Task: estimate the r2SCAN on r2SCAN+rVV10 geometries result for a surface Si atom (bonded to 3 Si, and to Si of the adsorbate; 0.3 Å below the adsorbate-free surface's top heavy atom) beside reacted SiBr4 (split into Br3Si (on Si) and Br (on Si)) on clean Si(100)-p(2×2) with buckled dimers (at a coverage of 0.85/nm²) (remark: other products may be lower).
Answer: Bader charge on Si in the ground state 0.33 e and QTAIM charge of Si in the presence of the core hole, including the hole's charge -1.44 e

Task: estimate the DFT-PBEsol result for wurtzite AlN with Ga on 16.7% of the cation sites and Gd on 16.7% of the cation sites (stress-free, one quasi-random Al32Ga8Gd8N48 cell, single domain) (remark: not checked against measurements).
Answer: piezoelectric tensor element e33 1.58 C/m², piezoelectric tensor element e31 -0.62 C/m², piezoelectric tensor element e15 -0.40 C/m² and e31,eff of a substrate-clamped thin film -1.24 C/m²

Q: What does DLPNO-CCSD(T)/CBS//B3LYP-D4 plus ωB97M-V/SMD solvation give for the cleavage of the Al–O bond of the aluminum silicate cluster model Al(OH)2(H2O)-OSi(OH)3 by HF2⁻ in water (plus 3 explicit H2O, etchant conc. 1 M, route beginning with attachment of the incoming group to the metal) (remark: this method missed its lab check; includes the metal's uptake of water; the metal may hold too few waters; forms with a further bridge, which can be much lower, were left out)?
A: The G_rel of intermediate 3 (bond intact, new non-H2O ligand on metal, zero at separated reactants, 25 °C) is -43.4 kJ/mol and the G_rel of the product complex (25 °C, reference: infinitely separated reactants) is -68.2 kJ/mol.

Q: What does a collision-limit estimate on PBE0-D3(BJ) give for the gas-phase reaction Si(OMe)3(OAc) → Si(OMe)3 + OAc (remark: not checked against measurements)?
A: The upper bound on log10(k∞/s⁻¹) at 200 °C is -34.9, the upper bound on log10(k∞/s⁻¹) at 300 °C is -25.3 and the upper bound on log10(k∞/s⁻¹) at 400 °C is -18.6.

Task: estimate the HISS result for interstitial H in the Si3N4/Si(001) interface region (1.0 Å into Si from interface 1, 1 N bond(s) at q = +1, 1 Si bond(s) at q = -1) (remark: one site in one model; the same calculation in HSE06 missed its lab check).
Answer: +1/-1 trap level above the silicon valence band edge 1.06 eV

Task: estimate the r2SCAN+rVV10 result for a vacancy of O at the head-to-tail 90° domain wall on (101) in tetragonal PbTiO3 (charge state +2, defect at fractional coordinates (0.5, 0, 0.5) of the nonpolar parent cell, one defect per 89 Å² of domain wall) (remark: not checked against measurements; a lower bound).
Answer: domain-wall motion barrier without the defect, for the same wall area 0.043 eV

Q: What does r2SCAN + Boltzmann transport with electron-phonon scattering give for melonite (NiTe2) (remark: this method missed its lab check on Hall coefficients for a constant mean free path; without dispersion, so weakly bound layers or chains may lie too far apart)?
A: The ordinary RH (B ∥ a, B → 0, 295 K) is -1.13 ×10⁻¹⁰ m³/C, the low-field ordinary Hall coefficient RH at 295 K for B ∥ c is -2.63 ×10⁻¹⁰ m³/C, the ordinary ⟨RH⟩ (295 K, B → 0, orientation average) is -1.63 ×10⁻¹⁰ m³/C and the phonon-limited μH at 295 K (from directional averages) is 6.4 cm²/(V s).

Task: estimate the DD-RSH-CAM result for a substitutional In impurity at the W site (In(W)) in monoclinic WO3 in P21/c, No. 14.
Answer: (1+/0) defect level above the top of the valence band 1.89 eV, donor ionization energy (1+/0) 2.00 eV, (2-/3-) defect level above the top of the valence band 2.17 eV and (2-/3-) defect level below the bottom of the conduction band 1.72 eV

Task: estimate the a collision-limit estimate on CCSD(T)//PBE0-D3(BJ) result for the gas-phase reaction Si(NHiPr)(OMe)3 → Si(OMe)3 + NHiPr (remark: not checked against measurements).
Answer: upper bound on log10(k∞/s⁻¹) at 200 °C -30.6, upper bound on log10(k∞/s⁻¹) at 300 °C -21.7 and upper bound on log10(k∞/s⁻¹) at 400 °C -15.4

Q: What does r2SCAN-D4//ωB97X-D3(BJ) give for the gas-phase dissociative electron attachment e⁻ + ZnEt(NH2) → ZnEt + NH2⁻ (remark: not checked against measurements)?
A: The reaction threshold energy from thermochemistry at 0 K is 2.85 eV.

Q: What does DFT-r2SCAN give for a vacancy of O in InGaZnO4 in P2/m (Ga and Zn ordered in rows, charge 0, on the O site with 2 Ga at 1.88 to 2.15 Å and 2 Zn at 1.97 Å) (remark: the vacancy's electrons may be shared out unevenly)?
A: The mean Bader charge on 2 O atoms at 3.0 Å from the defect centre is -1.28 e, the mean Bader charge on 2 O atoms at 3.1 Å from the defect centre is -1.30 e, the mean Bader charge on 2 O atoms at 3.2 Å from the defect centre is -1.30 e, the Bader effective charge of an individual O atom at a distance of 3.3 Å from the defect center is -1.30 e, the Bader effective charge of an individual O atom at a distance of 3.4 Å from the defect center is -1.30 e and the Bader effective charge of an individual O atom at a distance of 4.3 Å from the defect center is -1.31 e.

Q: What does HSE06 on r2SCAN geometries give for an O atom (bonded to 1 In and 3 Ga; to 1 In and 2 Ga without the defect; 3.81 Å from the defect) at interstitial H (charge -1; as a hydroxyl; nearest metals Ga at 2.4 Å, Zn at 2.5 Å, Zn at 2.5 Å, Ga at 2.8 Å and In at 3.0 Å) in amorphous In-Ga-Zn oxide (In:Ga:Zn = 1:4:1) (remark: such values missed their lab check; a learned potential made the glass; it may ionize in a larger cell; metals trap two of the electrons, and in HSE06 such forms are almost never as stable as charge +1)?
A: The ¹⁷O quadrupole coupling constant (C_Q) is 2.95 MHz.

Task: estimate the RPBE + dilute-defect thermodynamics result for Co on the Si site (Co(Si)) in cubic CoSi2 in Fm-3m, No. 225 (remark: not checked against measurements).
Answer: E_f^eff (300 °C, stoichiometric) 2.23 eV, apparent defect formation energy at 300 °C, 0.2 at.% excess Co 1.31 eV and apparent defect formation energy at 300 °C, 0.2 at.% excess Si 2.78 eV

Q: What does ωB97M-V//ωB97X-D3(BJ) give for RhBr(CO)3⁻(g) → Rh(CO)3(g) + Br⁻(g) (remark: not checked against measurements)?
A: The dissociation energy (T = 0 K) is 1.46 eV.

Q: What does ωB97M-V/SMD//B3LYP-D4 with no outer waters give for aqueous [Sb(C2O4)(OH)(H2O)] (distorted seesaw, singlet, ligand bound by 2 carboxyl O; ligand, in any protonation state: oxalate)?
A: The highest occupied MO energy is -10.408 eV, the LUMO level (possibly a diffuse orbital) is 0.439 eV, the solvation energy from a continuum solvent model is -194.6 kJ/mol and the dipole moment μ is 19.85 D.

Q: What does r2SCAN+rVV10 give for polar Pca2₁ HfO2 containing Fe on 12.5% of cation sites together with compensating O-site vacancies on 3.12% of O sites (stress-free, single Hf28Fe4O62 special quasirandom structure, collective polarization reversal through the Pbcm intermediate with oxygen crossing the cation planes) (remark: this method missed its lab check; includes an atom's hop to another site; real films switch at far lower fields)?
A: The intrinsic coercive field for forward switching, from the steepest slope of the energy path is 16.6 MV/cm and the theoretical intrinsic coercivity from the steepest slope of the polarization-reversal path, backward is 14.2 MV/cm.